First-principles data

Within RPBE-D3//r²SCAN+rVV10, NF3 on a clean silicon (100) surface, p(2×2) reconstruction with asymmetric (buckled) dimers (adsorbed as the whole molecule, 0.85 per square nanometre) (remark: the same calculation in r2SCAN+rVV10 missed its lab check; at best metastable, as a reacted form is lower in r2SCAN+rVV10) is found to have an adsorption energy (negative if bound) of -0.01 eV.
Within LAK, BaGaGe (No. 194) (after r2SCAN structural relaxation) is found to have a product ρλ of resistivity and mean free path (constant mean free path, along a) of 25.5 ×10⁻¹⁶ Ω m², a product ρλ of resistivity and mean free path (constant mean free path, along c) of 28.7 ×10⁻¹⁶ Ω m² and a product ρλ of resistivity and mean free path (constant mean free path, from the conductivity's mean over directions) of 26.5 ×10⁻¹⁶ Ω m².
H at an interstitial site in amorphous InGaZnO4 formed by cooling at 3 K/ps was studied in HISS (remark: a learned potential made the glass; not checked against measurements; some of its traps are shallow in r2SCAN, and may ionise in a larger cell), where its standard deviation over sites of the energy as a hydroxyl beside two trapped electrons less that as a hydride (charge -1) equals 0.42 eV.
an O vacancy with added F near the interface of amorphous HfO2 on amorphous InGaZn4O7 (0.2 Å into the amorphous HfO2 from interface 1) was studied in HISS (remark: one site in one model; the defect moves or rebonds away from this site; a lower structure may be missing; not checked against measurements), where its binding energy (positive if bound) relative to a free F atom (Fermi level at the VBM of amorphous InGaZn4O7) equals 0.32 eV, its binding energy (positive if bound) relative to a free F atom (Fermi level at mid-gap of amorphous InGaZn4O7) equals 2.02 eV and its binding energy (positive if bound) relative to a free F atom (Fermi level at the CBM of amorphous InGaZn4O7) equals 3.72 eV.
The (10-10) surface of Pd2Si (No. 189) (outer planes as cut: Pd/Si/Pd/Pd at depths of 0.0/0.4/0.7/1.9 Å) was studied in rev-vdW-DF2 (remark: not checked against measurements), where its surface energy equals 2.0 J/m2.
Within r²SCAN+rVV10 with spin–orbit coupling, the intralayer interstitial O_i in unsupported monolayer BiOCl (remark: the same atoms are lower as another defect; one charge is never the lowest in HSE06 (negative U); such values missed their lab check) is found to have a transition level above valence band (+2/+1) of 0.12 eV, a transition level below conduction band (+2/+1) of 2.73 eV, a transition level relative to the vacuum level (+2/+1) of -7.62 eV, a transition level above valence band (+1/0) of 0.34 eV, a transition level below conduction band (+1/0) of 2.51 eV and a transition level relative to the vacuum level (+1/0) of -7.40 eV.
Within LAK on r²SCAN geometries, a Zn atom (bonded to 4 O; 2.05 Å from the defect) at an O vacancy holding one H (charge -1; as H on metal; the missing O was bonded to 2 Ga and 2 Zn; nearest metals Ga at 1.3 Å, Zn at 1.8 Å, Zn at 2.0 Å, Zn at 3.1 Å and Ga at 3.6 Å) in non-crystalline In–Ga–Zn oxide with [In]:[Ga]:[Zn] = 1:3:6 (remark: such values missed their lab check; a learned potential made the glass; metals trap two of the electrons, and in HSE06 such forms are almost never as stable as charge +1; includes a lasting rearrangement of the glass; the sign means little, as η is near 1) is found to have a quadrupole coupling C_Q of ⁶⁷Zn of 19.8 MHz.
N on O's site in amorphous In-Ga-Zn oxide (In:Ga:Zn = 4:1:1) (at an O site originally bonded to Ga at 2.00 Å, Zn at 2.07 Å, In at 2.27 Å, In at 2.30 Å) was studied in HSE06 (relaxed in HSE06) (remark: a learned potential made the glass; not checked against measurements, and a related check on crystals missed; one site in one model), where its reaction energy of filling the O vacancy (negative if favourable) (from ½N2, charge +2 when empty and -1 when filled, Fermi level at the conduction band minimum) equals 2.27 eV.
A C atom (in C12H13Ru; bonded to H, 2 C and Ru; C-C 1.42 to 1.46 Å, C-Ru 2.39 Å; one of 6 alike) of reacted (benzene)(1,3-cyclohexadiene)ruthenium (split into C12H13Ru (on Ru) and H (on Ru)) on adsorbate-free Ru (0001) facet (0.99 nm⁻² coverage) was studied in PBEsol ΔSCF on r²SCAN+rVV10 geometries (remark: its lab check passed, but had no case like this; other products may be lower), where its core-level C 1s binding energy (from the Fermi level, calibrated to one measured line) equals 284.33 eV.
Interstitial Ru (Ru_{i}) in α-GeTe (No. 160) was studied in r²SCAN+rVV10 (remark: the spin is unsure; a lower state may be missing), where its unpaired electrons (charge +1) equals 1, its unpaired electrons (charge -1) equals 1, its unpaired electrons (charge -2) equals 0.0, its local moment on the Ru atom (charge +1, in its PAW sphere) equals 0.45 μB and its local moment on the Ru atom (charge -1, in its PAW sphere) equals 0.41 μB.
Within CCSD(T)//ωB97X-D3(BJ), ion-pair production in the gas phase (e + MoOBr2 → MoBr2⁺ + O⁻ + e) (remark: not checked against measurements; some of this molecule's thresholds have a large triples correction) is found to have a thermochemical threshold energy at 0 K of 13.81 eV.
Within hybrid DFT (HSE06), a P-for-Si substitution (PSi) in Si2ON2 (No. 36) is found to have a distance from the P atom to its nearest neighbour, O (charge -1) of 1.60 Å and a displacement of the P atom from the lattice site (charge -1) of 1.20 Å.